Within MACE-MPA-0 (machine-learned potential), NiPt5Fe2 (I4/mmm) (-1.2% biaxial strain in the (001) plane) is found to have a V/N of 14.3 Å^3/atom.
Cd4BeSeTe4 (I-4m2, no. 119) was studied in r2SCAN meta-GGA, where its V/N equals 31.2 Å^3/atom.
KGeO6I (P312, no. 149) ([1-100] axis strained uniaxially by +2.4%) was studied in DFT (PBEsol), where its V/N equals 14.9 Å^3/atom.
YAl (Pm-3m, no. 221) was studied in HSEsol, where its V/N equals 22.6 Å^3/atom.